Calculated properties

orthorhombic LaTi$_{3}$ intermetallic [#65] / HSE06 (remark: doubtful: it relaxed to a cell whose proportions differ from the given one's by over 8%) / calculated E$_{g}$ 0.00 eV
rhombohedral Hf$_{2}$GaC (hafnium gallium carbide) [#160] / r2SCAN / cell length a 3.266 Å / unit-cell parameter c 21.12 Å / density ρ 11.20 g/cm^3 / average nearest-neighbor distance ⟨d$_{NN}$⟩ 2.428 Å
rhombohedral BiAlO$_{3}$, +6.75% shear strain between [1-100] and [11-20] / r2SCAN+D3(BJ) / E$_{strain}$ 16.05 meV/atom / shear stress component 6.933 GPa
tetragonal CuAlTe$_{2}$ (copper aluminum telluride) [#122], -3% biaxial strain in the (100) plane / HSE06 (remark: without LO-TO splitting) / highest phonon wavenumber at q = 0 (without LO–TO splitting) 333 cm-1
TaSi5Mo2Ru4 [I4/mmm] / PET-OMAD-S (machine-learned potential) / cell volume per atom 13.3 Å³ per atom
cubic TaRe intermetallic [#221] / PBEsol / formation energy -0.41 eV/atom
monoclinic Cu$_{2}$ZrSe$_{3}$ (copper zirconium selenide) [#12] / r2SCAN / lowest zone-center optical phonon frequency (negative if imaginary) 45.78 cm-1 / direction-averaged lattice contribution to the thermal conductivity at 300 K 1.442 W/mK / κ$_{l}$,avg (300 K, no isotope scattering) 1.447 W/mK
NiRhSi4 [P4/mmm] / LDA / cell volume per atom 13.6 Å³ per atom
monoclinic NbWRuC$_{3}$ (niobium tungsten ruthenium carbide) [#8] / r2SCAN / cell volume per atom 10.5 Å³ per atom
Na2Li4AcScP4 [C2/m] / vdW-DF-cx (remark: doubtful: it includes the strain energy of another functional's geometry) / formation energy -0.84 eV/atom
L12 NbIr$_{3}$, +2.25% biaxial strain in the (001) plane / HSE06 / calculated E$_{g}$ 0.00 eV
AlSiP [P3m1], -1.5% uniaxial strain along [0001] / GLLB-SC / calculated lowest direct band-gap energy E$_{dir}$ 2.800 eV
orthorhombic Fe$_{2}$Rh$_{4}$SnPb intermetallic [#65] / PBEsol / electronic density of states near the Fermi level (within about 0.4 eV) 0.855 states/eV per atom / spin polarisation in the vicinity of the Fermi level -59.97 % / Voigt–Reuss–Hill shear modulus 67.32 GPa / VRH Young's modulus 181.1 GPa / frequency of the highest optical mode at Γ in the computed cell 226.2 cm-1 / maximum site-projected spin moment 3.130 Bohr magnetons
Ba2Bi3 [Immm], +2% biaxial strain in the (001) plane / MACE-MPA-0 (machine-learned potential) / E$_{strain}$ 7.551 meV/atom / avg. in-plane stress (+ = tension) 1.481 GPa
orthorhombic AlB$_{2}$P$_{2}$As [#44], +0.5% biaxial strain in the (100) plane / HSE06 / cell length a 3.407 Å / lattice parameter b 3.454 Å / unit-cell parameter c 15.30 Å / density ρ 3.421 g/cm^3 / average nearest-neighbor distance ⟨d$_{NN}$⟩ 2.083 Å / minimum first-shell distance around P 2.022 Å
tetragonal YZrIn intermetallic [#107] / MACE-MPA-0 (machine-learned potential) / Voigt–Reuss–Hill shear modulus 28.82 GPa / VRH Young's modulus 75.69 GPa / c$_{11}$ 102.4 GPa / c$_{12}$ 32.47 GPa / c$_{13}$ 64.59 GPa / c$_{33}$ 83.76 GPa